DFT results

SiHMe3 adsorbed on α-cristobalite SiO2(101) with 4.9 single silanols per nm², undissociated, 0.61 molecules/nm² by r2SCAN+rVV10 → distortion energy of the surface on adsorption 0.05 eV, adsorbate distortion energy 0.02 eV, E_int between the deformed adsorbate and surface -0.49 eV, non-local van der Waals contribution to the adsorption energy -0.24 eV
Mo segregated at the Σ7 (321)[-111] symmetric tilt grain boundary in fcc Rh, areal solute density 1/0.81 nm⁻² by GGA-PBEsol (remark: only its sign in r2SCAN was checked against measurements) → ΔW_sep per solute atom (Rice-Wang), solute at the most stable site of either fracture surface, negative for embrittlement -0.24 eV
Cu (space group #225), Fe_Cu at the (111) CTB by r²SCAN (remark: an electronic state is unsure) → magnetic moment of the iron atom on the lattice site closest to the fault 2.97 μB, μ(Fe) far from the fault 2.96 μB
amorphous In-Ga-Zn oxide (In:Ga:Zn = 4:1:1), O atom (bonded to 3 In and 1 Ga; 3.86 Å from the defect) at an O vacancy holding one H (charge +1; as H on metal; the missing O was bonded to 4 In; nearest metals In at 2.0 Å, In at 2.3 Å, In at 2.6 Å, In at 2.6 Å and In at 3.5 Å) by HSE06 on r2SCAN geometries (remark: such values missed their lab check; a learned potential made the glass) → ¹⁷O C_Q -2.00 MHz